We ran PET-OMAD-S (machine-learned potential) on Na₈Mg₃InPb₄ (#187) (remark: doubtful: the cell and its end members may not have kept one structure) and found that its energy of mixing ΔE_mix (reference states: Na₂MgPb and Na₂InPb, both in space group P63/mmc) is 0.865 meV/atom.